First-principles data

Formula & Symmetry & System & experiment & Method & Calculated band gap E$_{g}$ [eV] \\
\hline
SrLaAuSTe2 & Cmcm & - & - & PBE0 & 2.08 \\
InGaAsSb & Pmm2 & -1.5% uniaxial strain along [100] & - & HSE & 0.23 \\
hafnium orthosilicate & P$\bar{4}$2$_{1}$m & - & HfSiO4 (amorphous): band gap 6.0 eV & r²SCAN0 & 5.95 \\
Y$_{2}$Si$_{3}$ & Fdd2 & on the lattice of Sc2Si3 & - & r²SCAN & 0.00 \\
LiSc$_{2}$NbO$_{6}$ & R3 & - & - & HSE & 5.54 \\
CdPbGeO$_{4}$ & Pmc2$_{1}$ & -0.8% biaxial strain in the (100) plane & - & AM05 & 0.00 \\
Ca$_{4}$SSe$_{3}$ & Cmmm & -1.2% biaxial strain in the (001) plane & - & HSE & 3.00 \\
AgSn$_{2}$Te$_{3}$ & Immm & - & - & GGA-PBEsol & 0.00 \\
Ba$_{2}$SrMn$_{2}$O$_{8}$ & R$\bar{3}$m & -0.75% biaxial strain in the (0001) plane & - & HSE12 & 4.04 \\
Ba$_{4}$As$_{2}$HBr & R$\bar{3}$m & +1.5% biaxial strain in the (0001) plane & - & HSE & 1.98 \\
BeCdGe$_{2}$As$_{4}$ & I$\bar{4}$ & +2% uniaxial strain along [001] & - & GLLB-SC & 0.62 \\
Cs2TlCl3 & Immm & +1.5% biaxial strain in the (001) plane & - & SCAN0 & 5.93 \\
SrCa$_{2}$Se$_{3}$ & P$\bar{3}$m1 & - & - & HSE & 3.00 \\
Sn$_{3}$Si$_{4}$C$_{3}$ & R3m & - & - & HISS & 0.00 \\
CdAl$_{2}$SeTe$_{3}$ & P1 & +3% uniaxial strain along [010], other dimensions held & - & DD-RSH-CAM & 2.62 \\
Ti3Zn & P63/mmc & - & - & HSE12s & 0.00 \\